Simulation summary

| Crystal | Space group | Method | Pd Bader charge [e] |
|---|---|---|---|
| ThScPd | Pnma | DFT-r2SCAN | -2.33 |